formula  symmetry  system  theory  remark  highest-frequency Γ mode without LO–TO splitting [cm-1]
Ga4Al2P3As3  Pm  -  PBEsol  without LO-TO splitting  419
orthorhombic Al₄AsP₂Sb  Pmm2, #25  +1.5% [001] uniaxial strain  PBEsol  without LO-TO splitting  396